crystal & space group & functional & heat of formation [eV/atom] & observed \\
\hline
CdS (cadmium sulphide) & P6$_{3}$/mmc & DFT-PBEsol & -0.49 & CdS (P63mc): formation enthalpy = -161.9 kJ/mol (single crystal, 298 K) \\
spinel copper(II) gallate & - & DFT-PBEsol & -1.52 & formation enthalpy = -1228 kJ/mol (298 K) \\
Cd$_{2}$InAlO$_{5}$ & P6$_{3}$/mmc & DFT-r2SCAN & -1.89 & - \\
Ag3FBr2 & P-3m1 & RPBE & -0.62 & - \\